Simulation summary

At the r²SCAN+rVV10 level, a neutral C atom on Ge's site in clean Ge(001)-2×1 (1.28 nm² cell) (remark: this method missed its lab check) shows a segregation energy from the ninth atomic layer to the top atomic layer (negative if favourable) of -0.51 eV, a segregation energy from the ninth atomic layer to the second atomic layer (negative if favourable) of -0.33 eV, a segregation energy from the ninth atomic layer to the third atomic layer (between the dimer rows) (negative if favourable) of 0.31 eV, a segregation energy from the ninth atomic layer to the third atomic layer (under a dimer row) (negative if favourable) of -0.64 eV, a segregation energy from the ninth atomic layer to the fourth atomic layer (between the dimer rows) (negative if favourable) of 0.25 eV and a segregation energy from the ninth atomic layer to the fourth atomic layer (under a dimer row) (negative if favourable) of -0.54 eV.
According to RPBE//r²SCAN+rVV10, a neutral Sn atom on Si's site in clean strained Si(001)-(2×1), ε∥ = −3.0% (lateral cell area of 2.22 nm²) (remark: r2SCAN+rVV10 missed its lab check) has a segregation energy from the ninth atomic layer to the top atomic layer (negative if favourable) of -1.28 eV, a segregation energy from the ninth atomic layer to the second atomic layer (negative if favourable) of -0.40 eV, a segregation energy from the ninth atomic layer to the third atomic layer (between the dimer rows) (negative if favourable) of -0.34 eV, a segregation energy from the ninth atomic layer to the third atomic layer (under a dimer row) (negative if favourable) of -0.25 eV, a segregation energy from the ninth atomic layer to the fourth atomic layer (between the dimer rows) (negative if favourable) of -0.25 eV and a segregation energy from the ninth atomic layer to the fourth atomic layer (under a dimer row) (negative if favourable) of 0.05 eV.
At the RPBE//r²SCAN+rVV10 level, a neutral In atom on Ga's site in c(4×4)α reconstruction of clean GaAs(001) (lateral cell area of 1.28 nm²) (remark: r2SCAN+rVV10 missed its lab check) shows a segregation energy from the ninth atomic layer to the top atomic layer (negative if favourable) of -0.20 eV, a segregation energy from the ninth atomic layer to the third atomic layer (negative if favourable) of -0.16 eV, a segregation energy from the ninth atomic layer to the fifth atomic layer (negative if favourable) of -0.01 eV and a segregation energy from the ninth atomic layer to the seventh atomic layer (negative if favourable) of -0.02 eV.
At the rev-vdW-DF2//r²SCAN+rVV10 level, a neutral B atom on Ge's site in H-covered Ge(001)-2×1 (lateral cell area of 1.28 nm²) (remark: r2SCAN+rVV10 missed its lab check) shows a segregation energy from the ninth atomic layer to the top atomic layer (negative if favourable) of -0.17 eV, a segregation energy from the ninth atomic layer to the second atomic layer (negative if favourable) of 0.09 eV, a segregation energy from the ninth atomic layer to the third atomic layer (between the dimer rows) (negative if favourable) of 0.31 eV, a segregation energy from the ninth atomic layer to the third atomic layer (under a dimer row) (negative if favourable) of -0.03 eV, a segregation energy from the ninth atomic layer to the fourth atomic layer (between the dimer rows) (negative if favourable) of 0.22 eV and a segregation energy from the ninth atomic layer to the fourth atomic layer (under a dimer row) (negative if favourable) of -0.10 eV.
At the r²SCAN+rVV10 level, a neutral C atom on Si's site in clean Si(001)-2×1, strained by +1.5% in its plane (lateral cell size 2.44 nm²) (remark: this method missed its lab check) shows a segregation energy from the ninth atomic layer to the top atomic layer (negative if favourable) of -1.02 eV, a segregation energy from the ninth atomic layer to the second atomic layer (negative if favourable) of -0.20 eV, a segregation energy from the ninth atomic layer to the third atomic layer (between the dimer rows) (negative if favourable) of 0.50 eV, a segregation energy from the ninth atomic layer to the third atomic layer (under a dimer row) (negative if favourable) of -0.71 eV, a segregation energy from the ninth atomic layer to the fourth atomic layer (between the dimer rows) (negative if favourable) of 0.34 eV and a segregation energy from the ninth atomic layer to the fourth atomic layer (under a dimer row) (negative if favourable) of -0.70 eV.
According to RPBE//r²SCAN+rVV10, a neutral Ge atom on Si's site in clean strained Si(001)-(2×1), ε∥ = −1.5% (lateral cell area of 2.29 nm²) (remark: r2SCAN+rVV10 missed its lab check) has a segregation energy from the ninth atomic layer to the top atomic layer (negative if favourable) of -0.45 eV, a segregation energy from the ninth atomic layer to the second atomic layer (negative if favourable) of -0.04 eV, a segregation energy from the ninth atomic layer to the third atomic layer (between the dimer rows) (negative if favourable) of -0.05 eV, a segregation energy from the ninth atomic layer to the third atomic layer (under a dimer row) (negative if favourable) of 0.02 eV, a segregation energy from the ninth atomic layer to the fourth atomic layer (between the dimer rows) (negative if favourable) of -0.05 eV and a segregation energy from the ninth atomic layer to the fourth atomic layer (under a dimer row) (negative if favourable) of 0.02 eV.
According to rev-vdW-DF2//r²SCAN+rVV10, a neutral N atom on C's site in H-covered diamond(001)-2×1 (lateral cell area of 1.01 nm²) (remark: r2SCAN+rVV10 missed its lab check; a carrier lies partly on the slab's underside; its electronic state is in doubt) has a segregation energy from the ninth atomic layer to the top atomic layer (negative if favourable) of -0.64 eV, a segregation energy from the ninth atomic layer to the fourth atomic layer (under a dimer row) (negative if favourable) of -0.22 eV and a segregation energy from the ninth atomic layer to the sixth atomic layer (negative if favourable) of 0.13 eV.
At the rev-vdW-DF2//r²SCAN+rVV10 level, a neutral Sn atom on Ge's site in H-covered Ge(001)-2×1 (lateral cell area of 1.28 nm²) (remark: r2SCAN+rVV10 missed its lab check) shows a segregation energy from the ninth atomic layer to the top atomic layer (negative if favourable) of -0.09 eV, a segregation energy from the ninth atomic layer to the second atomic layer (negative if favourable) of -0.10 eV, a segregation energy from the ninth atomic layer to the third atomic layer (between the dimer rows) (negative if favourable) of -0.18 eV, a segregation energy from the ninth atomic layer to the third atomic layer (under a dimer row) (negative if favourable) of 0.08 eV, a segregation energy from the ninth atomic layer to the fourth atomic layer (between the dimer rows) (negative if favourable) of -0.11 eV and a segregation energy from the ninth atomic layer to the fourth atomic layer (under a dimer row) (negative if favourable) of 0.10 eV.
According to RPBE//r²SCAN+rVV10, a neutral Sb atom on Ge's site in clean Ge(001)-2×1 (1.28 nm² cell) (remark: r2SCAN+rVV10 missed its lab check) has a segregation energy from the ninth atomic layer to the top atomic layer (negative if favourable) of -1.01 eV, a segregation energy from the ninth atomic layer to the second atomic layer (negative if favourable) of -0.52 eV, a segregation energy from the ninth atomic layer to the third atomic layer (between the dimer rows) (negative if favourable) of -0.33 eV, a segregation energy from the ninth atomic layer to the third atomic layer (under a dimer row) (negative if favourable) of -0.34 eV, a segregation energy from the ninth atomic layer to the fourth atomic layer (between the dimer rows) (negative if favourable) of -0.29 eV and a segregation energy from the ninth atomic layer to the fourth atomic layer (under a dimer row) (negative if favourable) of -0.27 eV.
According to rev-vdW-DF2//r²SCAN+rVV10, a neutral Ga atom on Ge's site in Cl-covered Ge(001)-2×1 (lateral cell area of 1.28 nm²) (remark: r2SCAN+rVV10 missed its lab check) has a segregation energy from the ninth atomic layer to the top atomic layer (negative if favourable) of -0.21 eV, a segregation energy from the ninth atomic layer to the second atomic layer (negative if favourable) of 0.09 eV, a segregation energy from the ninth atomic layer to the third atomic layer (between the dimer rows) (negative if favourable) of -0.11 eV, a segregation energy from the ninth atomic layer to the third atomic layer (under a dimer row) (negative if favourable) of 0.19 eV, a segregation energy from the ninth atomic layer to the fourth atomic layer (between the dimer rows) (negative if favourable) of -0.06 eV and a segregation energy from the ninth atomic layer to the fourth atomic layer (under a dimer row) (negative if favourable) of 0.11 eV.
According to r²SCAN+rVV10, a neutral As atom on Si's site in Br-covered Si(001)-2×1 (lateral cell area of 2.36 nm²) (remark: this method missed its lab check) has a segregation energy from the ninth atomic layer to the top atomic layer (negative if favourable) of 0.53 eV, a segregation energy from the ninth atomic layer to the second atomic layer (negative if favourable) of -0.06 eV, a segregation energy from the ninth atomic layer to the third atomic layer (between the dimer rows) (negative if favourable) of 0.11 eV, a segregation energy from the ninth atomic layer to the third atomic layer (under a dimer row) (negative if favourable) of -0.07 eV, a segregation energy from the ninth atomic layer to the fourth atomic layer (between the dimer rows) (negative if favourable) of 0.04 eV and a segregation energy from the ninth atomic layer to the fourth atomic layer (under a dimer row) (negative if favourable) of -0.04 eV.
At the RPBE//r²SCAN+rVV10 level, a neutral Ga atom on Si's site in Cl-covered Si(001)-2×1 (lateral cell area of 2.36 nm²) (remark: r2SCAN+rVV10 missed its lab check) shows a segregation energy from the ninth atomic layer to the top atomic layer (negative if favourable) of -0.19 eV, a segregation energy from the ninth atomic layer to the second atomic layer (negative if favourable) of -0.05 eV, a segregation energy from the ninth atomic layer to the third atomic layer (between the dimer rows) (negative if favourable) of -0.20 eV, a segregation energy from the ninth atomic layer to the third atomic layer (under a dimer row) (negative if favourable) of 0.07 eV, a segregation energy from the ninth atomic layer to the fourth atomic layer (between the dimer rows) (negative if favourable) of -0.11 eV and a segregation energy from the ninth atomic layer to the fourth atomic layer (under a dimer row) (negative if favourable) of 0.08 eV.
At the RPBE//r²SCAN+rVV10 level, a neutral Sb atom on Si's site in bare silicon (001) wafer surface, 2×1 reconstructed (lateral cell area of 2.36 nm²) (remark: r2SCAN+rVV10 missed its lab check) shows a segregation energy from the ninth atomic layer to the top atomic layer (negative if favourable) of -1.61 eV, a segregation energy from the ninth atomic layer to the second atomic layer (negative if favourable) of -0.46 eV, a segregation energy from the ninth atomic layer to the third atomic layer (between the dimer rows) (negative if favourable) of -0.35 eV, a segregation energy from the ninth atomic layer to the third atomic layer (under a dimer row) (negative if favourable) of -0.15 eV, a segregation energy from the ninth atomic layer to the fourth atomic layer (between the dimer rows) (negative if favourable) of -0.31 eV and a segregation energy from the ninth atomic layer to the fourth atomic layer (under a dimer row) (negative if favourable) of -0.20 eV.
At the RPBE//r²SCAN+rVV10 level, a neutral P atom on Si's site in H-covered Si(001)-2×1 (2.36 nm² cell) (remark: r2SCAN+rVV10 missed its lab check) shows a segregation energy from the ninth atomic layer to the top atomic layer (negative if favourable) of 0.25 eV, a segregation energy from the ninth atomic layer to the second atomic layer (negative if favourable) of 0.01 eV, a segregation energy from the ninth atomic layer to the third atomic layer (between the dimer rows) (negative if favourable) of 0.24 eV, a segregation energy from the ninth atomic layer to the third atomic layer (under a dimer row) (negative if favourable) of -0.07 eV, a segregation energy from the ninth atomic layer to the fourth atomic layer (between the dimer rows) (negative if favourable) of 0.15 eV and a segregation energy from the ninth atomic layer to the fourth atomic layer (under a dimer row) (negative if favourable) of -0.08 eV.
According to r²SCAN+rVV10, a neutral Te atom on Si's site in H-covered Si(001)-2×1 (lateral cell area of 2.36 nm²) (remark: this method missed its lab check) has a segregation energy from the ninth atomic layer to the top atomic layer (negative if favourable) of -0.86 eV, a segregation energy from the ninth atomic layer to the second atomic layer (negative if favourable) of -0.40 eV, a segregation energy from the ninth atomic layer to the third atomic layer (between the dimer rows) (negative if favourable) of -0.03 eV, a segregation energy from the ninth atomic layer to the fourth atomic layer (between the dimer rows) (negative if favourable) of -0.09 eV, a segregation energy from the ninth atomic layer to the fourth atomic layer (under a dimer row) (negative if favourable) of 0.21 eV and a segregation energy from the ninth atomic layer to the sixth atomic layer (negative if favourable) of 0.01 eV.
According to rev-vdW-DF2//r²SCAN+rVV10, a neutral As atom on Ge's site in clean Ge(001)-2×1 (1.28 nm² cell) (remark: r2SCAN+rVV10 missed its lab check) has a segregation energy from the ninth atomic layer to the top atomic layer (negative if favourable) of -0.76 eV, a segregation energy from the ninth atomic layer to the second atomic layer (negative if favourable) of -0.46 eV, a segregation energy from the ninth atomic layer to the third atomic layer (between the dimer rows) (negative if favourable) of -0.16 eV, a segregation energy from the ninth atomic layer to the third atomic layer (under a dimer row) (negative if favourable) of -0.42 eV, a segregation energy from the ninth atomic layer to the fourth atomic layer (between the dimer rows) (negative if favourable) of -0.17 eV and a segregation energy from the ninth atomic layer to the fourth atomic layer (under a dimer row) (negative if favourable) of -0.35 eV.